First-principles data

* SrCa2Te3 [Immm], (010) surface, 6.4 Å film: optB88-vdW valence band maximum below the vacuum level 4.9 eV
* In2PAs(100) surface [Pmn21], 10.6 Å thick layer: DFT (PBEsol) valence band maximum below the vacuum level 5.0 eV
* InCl3, sheet: HSEsol valence band maximum below the vacuum level 9.1 eV
* Y2SSeH2 [P-3m1], (11-20) surface, 7.5 Å film: hybrid DFT (HSE06) valence band maximum below the vacuum level 5.7 eV
* KRhTe2(10-10) surface [P-3m1], 17.7 Å thick layer: DFT (PBEsol) valence band maximum below the vacuum level 3.9 eV
* InAl4Sb5(100) surface [I-4], 19.7 Å thick layer: HISS+SOC valence band maximum below the vacuum level 5.1 eV
* Bi2InO4F(010) surface [C2/m], 8.5 Å thick layer: SG4 valence band maximum below the vacuum level 5.5 eV
* CrGaSe3 [Cmc21], free-standing 2D crystal, N = 2 layers: DFT (LDA) valence band maximum below the vacuum level 5.6 eV